DFT results

| Compound | Space group | Theory | Calculated E_g [eV] |
|---|---|---|---|
| rhombohedral Li₂WO₃(TeO₃) | R3, no. 146 | DFT-HSE06 | 4.2 |
| monoclinic LiC₂H | P2₁/m, no. 11 | DFT-HSE06 | 5.2 |
| tetragonal NaPa₂TaO₈ | I-42m, no. 121 | DFT-HSE06 | 4.7 |
| elpasolite Cs2LiLaBr6 | Fm-3m | DFT-HSE06 | 5.3 |
| hexagonal KCuTe | P6₃/mmc, no. 194 | r2SCAN+rVV10 | 1.1 |
| orthorhombic CeTh₂O₆ | Immm, no. 71 | DFT-HSE06 | 3.5 |
| CsMg2Bi2 | I4/mmm | DFT-r2SCAN | 0.0 |
| rhombohedral Ac₂GeI₂ | R-3m, no. 166 | DFT-HSE06 | 0.9 |
| monoclinic Al₆B₁₉O₃₀N₅ | Cm, no. 8 | DFT-HSE06 | 9.0 |
| tetragonal Ca₄Ga₂N₃H | P4mm, no. 99 | r2SCAN+rVV10 | 0.0 |
| CaTiN2 | Pmmn | an optimally tuned hybrid | 1.9 |
| half-Heusler TiPdSn | F-43m | r2SCAN+rVV10 | 0.6 |
| orthorhombic WOSCl₂ | Imm2, no. 44 | DFT-HSE06 | 2.9 |
| tetragonal YbNiGeF | P4/nmm, no. 129 | DFT-r2SCAN | 0.0 |
| rhombohedral Li₅Sn₂ | R-3m, no. 166 | r2SCAN+rVV10 | 0.0 |
| Na2CO3 | Cc | DFT-PBEsol | 4.2 |